DFT results

Within LDA, a neutral gallium-on-gold antisite (5-fold site) in Ba2Au3InGa4 (P-4m2) (30-site supercell, all Δμ = 0 relative to the elemental phases) (remark: doubtful: it includes the strain energy of another functional's geometry) is found to have an E_f of 0.20 eV.

A neutral indium-on-cobalt antisite in CoCuIn2 (P6/mmm) (36-site supercell, all Δμ = 0 relative to the elemental phases) was studied in r2SCAN+rVV10, where its E_f equals 1.01 eV.

Within PET-OMat-S (machine-learned potential), a neutral indium-on-antimony antisite (site 4 of 4) in In5AlAs2Sb4 (Pmm2) (24-site supercell, all Δμ = 0 relative to the elemental phases) (remark: doubtful) is found to have an E_f of 0.06 eV.

Within mBEEF, a neutral manganese-on-cobalt antisite in Mn3Co4Al (I4/mmm) (32-site supercell, all Δμ = 0 relative to the elemental phases) (remark: doubtful: it includes the strain energy of another functional's geometry) is found to have an E_f of 1.47 eV.

A neutral selenium vacancy defect (site 4 of 5) in ordered Cd0.4Zn0.6Se (R3m) (40-site supercell, all Δμ = 0 relative to the elemental phases) was studied in MACE-MPA-0+D3(BJ) (machine-learned potential), where its E_f equals 2.43 eV.

Neutral lithium at an interstitial site in YF3 (P-3c1) (in the fluorine-rich limit, using a cell of 24 atoms) was studied in PBEsol, where its E_f equals 2.37 eV.

A neutral Ga vacancy (site 2 of 2) in Ba2InGa3 (Fmmm) (24-atom cell, from the pure elements) was studied in optB88-vdW (remark: doubtful: it includes the strain energy of another functional's geometry), where its E_f equals 1.53 eV.

A neutral phosphorus vacancy defect (site 6 of 6) in Ga7P6Sb (R3m) (42-site supercell, all Δμ = 0 relative to the elemental phases) was studied in SOGGA11 (remark: doubtful: it includes the strain energy of another functional's geometry), where its E_f equals 2.29 eV.

A neutral Bi vacancy (site 1 of 2) in CsRbMg2Bi2 (P4mm) (24-atom cell, from the pure elements) was studied in HSE06 (remark: doubtful: it includes the strain energy of another functional's geometry), where its E_f equals 3.23 eV.

A neutral zinc-on-palladium antisite in Mg3PtPd2Zn3 (P-62m) (27-site supercell, all Δμ = 0 relative to the elemental phases) was studied in HSE06 (remark: doubtful: it includes the strain energy of another functional's geometry), where its E_f equals 1.45 eV.

A neutral nickel vacancy defect (site 2 of 3) in VNi7 (P-6m2) (in the nickel-rich limit, using a cell of 24 atoms) was studied in HSE06 (remark: doubtful: it includes the strain energy of another functional's geometry), where its E_f equals 1.32 eV.

Within SCAN+rVV10, a neutral chromium-on-vanadium antisite in V2Cr3 (I4/mmm) (in the vanadium-rich limit, using a cell of 25 atoms) (remark: doubtful: it includes the strain energy of another functional's geometry) is found to have an E_f of 0.36 eV.

A neutral scandium-on-magnesium antisite in ordered Mg0.5Zn0.5Sc (P4/mmm) (32-site supercell, all Δμ = 0 relative to the elemental phases) was studied in r²SCAN, where its E_f equals 0.67 eV.

Within r2SCAN+SOC, a neutral yttrium vacancy defect in YPt2Pd (P4/mmm) (32-site supercell, all Δμ = 0 relative to the elemental phases) (remark: doubtful: it includes the strain energy of another functional's geometry) is found to have an E_f of 5.74 eV.

Within PBEsol, a neutral tin vacancy defect in La5Sn2O12 (C2/m) (38-site supercell, all Δμ = 0 relative to the elemental phases) is found to have an E_f of 9.53 eV.

A neutral tin-on-lanthanum antisite (6-fold site) in La5Ga2Sn (I4/mcm) (32-site supercell, all Δμ = 0 relative to the elemental phases) was studied in MS0 (remark: doubtful: it includes the strain energy of another functional's geometry), where its E_f equals -0.71 eV.

A neutral lead vacancy defect (site 3 of 6) in Pb6SnSSe6 (Cm) (42-site supercell, all Δμ = 0 relative to the elemental phases) was studied in PBEsol, where its E_f equals 1.87 eV.

A neutral scandium self-interstitial in Sc3RuGa3Ge2 (P31m) (54-site supercell, all Δμ = 0 relative to the elemental phases) was studied in r2SCAN+D3(BJ)-ATM, where its E_f equals 2.92 eV.

Within r2SCAN+D4, a neutral arsenic vacancy defect in La6As2P3S (C2/m) (36-site supercell, all Δμ = 0 relative to the elemental phases) is found to have an E_f of 4.03 eV.

Within HSE06, a neutral hafnium-on-vanadium antisite in Hf2V3Co (R-3m) (24-site supercell, all Δμ = 0 relative to the elemental phases) (remark: doubtful: it includes the strain energy of another functional's geometry) is found to have an E_f of 1.04 eV.

Neutral hydrogen at an interstitial site in VMo3N4 (P-6m2) (32-site supercell, all Δμ = 0 relative to the elemental phases) was studied in LDA (remark: doubtful: it includes the strain energy of another functional's geometry), where its E_f equals 0.74 eV.

Within HSE06, a neutral palladium-on-tin antisite (site 5 of 5) in PdAu2Cu4Sn5 (P3m1) (36-site supercell, all Δμ = 0 relative to the elemental phases) (remark: doubtful: it includes the strain energy of another functional's geometry) is found to have an E_f of -0.14 eV.

A neutral antimony vacancy defect in Zr2Ni4GaSb (P-3m1) (32-site supercell, all Δμ = 0 relative to the elemental phases) was studied in HSE06 (remark: doubtful: it includes the strain energy of another functional's geometry), where its E_f equals 3.60 eV.

A neutral strontium-on-barium antisite in Ba2Sr7 (P-31m) (in the barium-rich limit, using a cell of 27 atoms) was studied in optPBE-vdW (remark: doubtful: it includes the strain energy of another functional's geometry), where its E_f equals -0.02 eV.

Within MACE-MPA-0 (machine-learned potential), a neutral Ta-on-Ti antisite in TiTaMoRu (F-43m) (32-atom cell, from the pure elements) is found to have an E_f of 0.06 eV.

A neutral S vacancy in CsAuSe2S (C2/c) (30-atom cell, from the pure elements) was studied in LDA (remark: doubtful: it includes the strain energy of another functional's geometry), where its E_f equals 0.55 eV.

Within SevenNet-l3i5 (machine-learned potential), a neutral palladium vacancy defect (site 4 of 5) in ordered Zr0.5Ti0.5Pd7 (P4/mmm) (32-site supercell, all Δμ = 0 relative to the elemental phases) is found to have an E_f of 1.37 eV.

Within HSE06, a neutral palladium self-interstitial in K2PdS2 (Cmc2_1) (30-site supercell, all Δμ = 0 relative to the elemental phases) is found to have an E_f of 0.92 eV.

Within LAK, a neutral platinum vacancy defect in MgPtSn (F-43m) (24-site supercell, all Δμ = 0 relative to the elemental phases) is found to have an E_f of 2.57 eV.

A neutral lithium vacancy defect in tetragonal antiperovskite Li2HOCl (40-site supercell, all Δμ = 0 relative to the elemental phases) was studied in vdW-DF2 (remark: doubtful: it includes the strain energy of another functional's geometry), where its E_f equals 4.67 eV.

Within PBEsol, a neutral magnesium-on-zirconium antisite (site 2 of 2) in MgZr3 (Pmmn) (in the magnesium-rich limit, using a cell of 32 atoms) is found to have an E_f of 0.47 eV.

A neutral tin self-interstitial in MgFeSn2O6 (R3) (40-site supercell, all Δμ = 0 relative to the elemental phases) was studied in r2SCAN+rVV10 (remark: doubtful: it includes the strain energy of another functional's geometry), where its E_f equals 4.91 eV.